Calculated properties

ωB97M-V/SMD//B3LYP-D4 with no outer waters predicts that the uncharged aqueous species [Pt(NO3)(OH)(H2O)2] (square planar, singlet, ligand bound by 1 O; ligand, in any protonation state: nitrate) has an energy of the highest occupied molecular orbital of -9.133 eV, a lowest unoccupied MO energy (orbital may be spatially diffuse) of 0.461 eV, a ΔG_solv (implicit solvent) of -119.1 kJ/mol and a dipole moment of 11.65 D. ωB97M-V/SMD//B3LYP-D4 with no outer waters gives [WO2(H2SiO4)(H3SiO4)(OH)(H2O)]²⁻ in aqueous solution (distorted octahedral, singlet, ligand bound by 2 O, protonated at O ×5; ligand, in any protonation state: silicate) an energy of the highest occupied molecular orbital of -9.801 eV, a lowest unoccupied MO energy (orbital may be spatially diffuse) of 0.681 eV, a ΔG_solv (implicit solvent) of -835.0 kJ/mol and a dipole moment (origin at the center of mass) of 9.04 D.